Computed values

m-hafnium oxide, Sr-Ba pair (Sr(Hf)–Ba(Hf)), charge -2, on the O site with 3 Hf at 2.04 to 2.14 Å, atom: Sr with 7 O at 2.27 to 2.88 Å, part of the defect by PBEsol ΔSCF on r2SCAN geometries (remark: such values missed their lab check, which had only other elements) -> core-level Sr 3d binding-energy shift (relative to Sr on Hf's site at charge -2) 0.70 eV
tetragonal SrTiO3 (I4/mcm), Hg on Ti's site, charge -2, atom: Sr with 12 O at 2.59 to 3.02 Å, 3.3 Å from the defect by PBEsol ΔSCF on r2SCAN geometries (remark: such values missed their lab check, which had only other elements) -> core-level Sr 3d binding-energy shift (relative to the perfect crystal) 0.25 eV
HfZrO4 (Pc), Ga on Hf's site next to Sr on Hf's site, polar orthorhombic phase, Hf and Zr in alternate (001) planes, charge -3, atom: Sr with 8 O at 2.34 to 3.10 Å, part of the defect by HSE06 ΔSCF on r2SCAN geometries (remark: such values missed their lab check, which had only other elements) -> core-level Sr 3d binding-energy shift (relative to Sr on Hf's site at charge -2) 0.17 eV